First-principles data

Task: estimate the DFT-PBEsol result for Ti/Rh(111) (single adatom, 3% biaxial tensile strain) (remark: the same calculation in r2SCAN+rVV10 missed its lab check on metal adatoms).
Answer: ΔE_ads from the free atom (negative = exothermic) -7.293 eV

Task: estimate the RPBE result for a Hf monomer on Ag(111) (remark: the same calculation in r2SCAN+rVV10 missed its lab check on metal adatoms; functionals disagree on its spin).
Answer: ΔE_ads from the free atom (negative = exothermic) -2.313 eV

Q: What does rev-vdW-DF2 give for a lone Cr ad-atom directly on MgO(100), with no layer in between (remark: the same calculation in r2SCAN+rVV10 missed its lab check on metal adatoms)?
A: The ΔE_ads from the free atom (negative = exothermic) is -0.611 eV.

Q: What does RPBE give for a B monomer on Pd(100) (remark: not checked against measurements; the program warned about an electronic state; the slab's magnetism may be an artefact)?
A: The ΔE_ads from the free atom (negative = exothermic) is -7.375 eV.